Crystal & Symmetry & Theory & Energy of mixing from SnGe and SiGe in the Pmma structure [meV/atom] \\
\hline
SnSiGe2 & Pmm2 & SevenNet-l3i5 (machine-learned potential) & 48.91 \\
Sn3SiGe4 & Fmm2 & GFN1-xTB (tight binding) & -6.312 \\
SnSi3Ge4 & Fmm2 & SevenNet-l3i5 (machine-learned potential) & 30.11 \\